{"compound": "InGaP2", "space_group": "Pmn21", "system": "(100) surface, 6.0 Å film", "method": "DFT (PBEsol)", "electron affinity [eV]": 4.75}
{"compound": "ordered GaTe₀.₅S₀.₅", "system": "2D form", "method": "WC", "electron affinity [eV]": 3.72}
{"compound": "KCaCO₃F(112̄0)", "space_group": "P6̄m2", "system": "10.3 Å film", "method": "r2SCAN+D3(BJ)-ATM", "electron affinity [eV]": 1.29}
{"compound": "Al3P2As", "space_group": "P3m1", "system": "(11-20) surface, 5.9 Å film", "method": "DFT (PBEsol)", "electron affinity [eV]": 5.22}
{"compound": "WSSe", "system": "neutral vacancy on the S sublattice (V_{S}) in a sheet, 36-atom cell", "method": "rSCAN", "remark": "doubtful", "electron affinity [eV]": 4.51}
{"compound": "wurtzite MgSe", "space_group": "P63mc", "system": "(11-20) surface, 4.2 Å film", "method": "DFT (PBEsol)", "electron affinity [eV]": 3.33}
{"compound": "Bi₂SeTe₂", "system": "2D form", "method": "revPBE+D3(BJ)", "electron affinity [eV]": 4.35}
{"compound": "CuPt-ordered In₀.₅Ga₀.₅Sb(112̄0)", "system": "8.9 Å film", "method": "DFT (PBEsol)", "electron affinity [eV]": 3.98}
{"compound": "ordered Hf₀.₅Zr₀.₅Se₂", "space_group": "C2/m", "system": "2D form, 1 layer", "method": "PBE+D3(BJ)", "electron affinity [eV]": 5.09}
{"compound": "HfSnS₄(110)", "space_group": "Imma", "system": "7.7 Å film", "method": "DFT (PBEsol)", "electron affinity [eV]": 5.28}
{"compound": "In₃As₂Sb(112̄0)", "space_group": "P3m1", "system": "6.6 Å film", "method": "PBE+D3", "electron affinity [eV]": 4.37}
{"compound": "ZnIn₂S₄", "system": "neutral vacancy on the S sublattice (V_{S}) (next to 3 In and 1 Zn) in a sheet, 28-atom cell", "method": "PBE+D3", "remark": "doubtful", "electron affinity [eV]": 5.22}
{"compound": "In₂O₃(0001)", "space_group": "P3₁21", "system": "4.9 Å film", "method": "DFT (PBE)", "electron affinity [eV]": 5.55, "measured": "In2O3 (Ia-3): electron affinity 4.5 eV"}
{"compound": "Sn3CGe2", "space_group": "P3m1", "system": "(11-20) surface, 8.1 Å film", "method": "DFT (PBEsol)", "electron affinity [eV]": 4.27}
{"compound": "Cr₃AlO₄Cl₄", "system": "neutral vacancy on the Cr sublattice (V_{Cr}) (6-fold site) in a sheet, 24-atom cell", "method": "DFT (PBEsol)", "remark": "doubtful", "electron affinity [eV]": 6.09}
{"compound": "LiAlPI(112̄0)", "space_group": "R3m", "system": "4.2 Å film", "method": "DFT (PBE)", "remark": "doubtful: the cells may differ in a second way, such as a distortion that only some of them made, so their differences needn't come from the stated change", "electron affinity [eV]": 2.75}
{"compound": "Li3AuS2", "space_group": "Ibam", "system": "(010) surface, 16.9 Å film", "method": "DFT (PBE)", "electron affinity [eV]": 1.99}
{"compound": "In₂GaAs₂Sb(010)", "space_group": "Cm", "system": "8.6 Å film", "method": "hybrid DFT (HSE06)", "electron affinity [eV]": 3.58}
{"compound": "BN", "system": "2D form", "method": "DFT (r2SCAN)", "electron affinity [eV]": 0.80}
{"compound": "AsPS₃", "space_group": "P2₁/c", "system": "2D form, 1 layer", "method": "PBE+D3(BJ)", "electron affinity [eV]": 3.74}
{"compound": "ordered Mg₀.₂₅Cd₀.₇₅S(010)", "space_group": "P2₁/m", "system": "7.6 Å film", "method": "PBEsol+D3", "electron affinity [eV]": 4.56}
{"compound": "rutile HfO₂(001)", "space_group": "P4₂/mnm", "system": "4.8 Å film", "method": "DFT (r2SCAN)", "electron affinity [eV]": 1.87, "measured": "HfO2 (phase not stated): electron affinity 2.7 eV"}
{"compound": "PbSnSeTe(112̄0)", "space_group": "R3m", "system": "4.4 Å film", "method": "DFT (PBE)", "electron affinity [eV]": 3.55}
{"compound": "wurtzite ZnO(101̄0)", "space_group": "P6₃mc", "system": "8.4 Å film", "method": "DFT (PBEsol)", "electron affinity [eV]": 4.86, "measured": "electron affinity 4.6 eV (single crystal, (10-10) face, sputtered and annealed, extrapolated to time zero after annealing, ARUPS)"}
{"compound": "ordered GeSe₀.₅Te₀.₅", "space_group": "P2₁/m", "system": "2D form, 2 layers", "method": "LDA+SOC", "remark": "doubtful: the cells may differ in a second way, such as a distortion that only some of them made, so their differences needn't come from the stated change", "electron affinity [eV]": 4.14}
{"compound": "Ag₂AlGaAs₂I₂(100)", "space_group": "C2", "system": "9.2 Å film", "method": "DFT (PBEsol)", "electron affinity [eV]": 4.28}
{"compound": "ordered Sn₀.₅Ge₀.₅S(010)", "space_group": "Cm", "system": "5.9 Å film", "method": "DFT (LDA)", "electron affinity [eV]": 4.04}
{"compound": "tetradymite-type Sb₂SeTe₂", "system": "2D form, 2 layers", "method": "DFT (LDA)", "electron affinity [eV]": 4.68}
{"compound": "double perovskite Ba₂YNbO₆(110)", "system": "8.9 Å film", "method": "DFT (r2SCAN)", "electron affinity [eV]": 2.76}
{"compound": "InGaAlAs3", "system": "(010) film, about 10 Å thick ({100} on the underlying tetragonal axes), with P for the outermost As", "method": "DFT (PBE)", "electron affinity [eV]": 4.27}
{"compound": "ScSb3STe5", "system": "sheet", "method": "hybrid DFT (HSE06)", "remark": "doubtful", "electron affinity [eV]": 3.89}
{"compound": "IrSbS(100)", "space_group": "Pmn2₁", "system": "3.8 Å film", "method": "DFT (LDA)", "electron affinity [eV]": 4.70}